Simulation summary

formula; symmetry; case; theory; remark; result
Zr8Co2N; C2/m, monoclinic; uniaxially strained by +2.4% along [010]; PBEsol+DMFT; -; "largest long-lived d-shell local moment in the paramagnetic state 0.099 μ_B; largest instantaneous d-shell moment m_inst 1.444 μ_B; quasiparticle mass enhancement 1.054"
MoN; P63/mmc; -; PBEsol+DMFT; -; "largest long-lived d-shell local moment in the paramagnetic state 0.052 μ_B; largest instantaneous d-shell moment m_inst 1.669 μ_B; quasiparticle mass enhancement 1.114"
AgFeSnSe4; Imma; +2% biaxial strain in the (001) plane; PBEsol+DMFT; -; "largest long-lived d-shell local moment in the paramagnetic state 1.043 μ_B; largest instantaneous d-shell moment m_inst 1.812 μ_B; quasiparticle mass enhancement 2.039"
Sb4MnSe8; R-3m; +0.8% biaxial strain in the (0001) plane; PBEsol+DMFT; -; "largest long-lived d-shell local moment in the paramagnetic state 4.079 μ_B; largest instantaneous d-shell moment m_inst 4.166 μ_B"
Sc3FeN; Pm-3m, cubic; -; PBEsol+DMFT; -; "largest long-lived d-shell local moment in the paramagnetic state 1.787 μ_B; largest instantaneous d-shell moment m_inst 2.376 μ_B; quasiparticle mass enhancement 3.042"
ZrTiCo2; Fm-3m, cubic; ε_biax = -1.6% in the (111) plane; PBEsol+DMFT; -; "largest long-lived d-shell local moment in the paramagnetic state 0.499 μ_B; largest instantaneous d-shell moment m_inst 1.621 μ_B; quasiparticle mass enhancement 1.722"
MnPb3S2Te2; R-3m, rhombohedral; -; PBEsol+DMFT; -; "largest long-lived d-shell local moment in the paramagnetic state 4.837 μ_B; largest instantaneous d-shell moment m_inst 4.854 μ_B"
Y2Co4Si3P; P4mm; -1% uniaxial strain along [110]; PBEsol+DMFT; -; "largest long-lived d-shell local moment in the paramagnetic state 0.286 μ_B; largest instantaneous d-shell moment m_inst 1.382 μ_B; quasiparticle mass enhancement 1.394"
CoPtFe6; P-6m2, hexagonal; -; PBEsol+DMFT; not the ground state; "largest long-lived d-shell local moment in the paramagnetic state 2.047 μ_B; largest instantaneous d-shell moment m_inst 2.529 μ_B"
HfV3O6; R-3, rhombohedral; ε_biax = -2.4% in the (0001) plane; PBEsol+DMFT; -; "largest long-lived d-shell local moment in the paramagnetic state 0.000 μ_B; largest instantaneous d-shell moment m_inst 1.617 μ_B"
Ti3SbO2; P-3m1; at 9 GPa; PBEsol+DMFT; -; "largest long-lived d-shell local moment in the paramagnetic state 0.276 μ_B; largest instantaneous d-shell moment m_inst 1.615 μ_B; quasiparticle mass enhancement 1.337"
L12 FePt3; Pm-3m, cubic; -; PBEsol+DMFT; not the ground state; "largest long-lived d-shell local moment in the paramagnetic state 2.880 μ_B; largest instantaneous d-shell moment m_inst 3.026 μ_B"
Cs2RbCrF6; Fm-3m, cubic; -; PBEsol+DMFT; -; "largest long-lived d-shell local moment in the paramagnetic state 2.926 μ_B; largest instantaneous d-shell moment m_inst 3.010 μ_B"
LaRuGeSi; P2_1/m, monoclinic; -; PBEsol+DMFT; -; "largest long-lived d-shell local moment in the paramagnetic state 0.035 μ_B; largest instantaneous d-shell moment m_inst 1.444 μ_B; quasiparticle mass enhancement 1.049"
Sc2Fe2CoAl; C2/m, monoclinic; ε_biax = +1% in the (100) plane; PBEsol+DMFT; -; "largest long-lived d-shell local moment in the paramagnetic state 1.170 μ_B; largest instantaneous d-shell moment m_inst 2.047 μ_B; quasiparticle mass enhancement 2.441"
Cs2NiTeO6; P-3m1, trigonal; -; PBEsol+DMFT; -; "largest long-lived d-shell local moment in the paramagnetic state 0.000 μ_B; largest instantaneous d-shell moment m_inst 1.184 μ_B"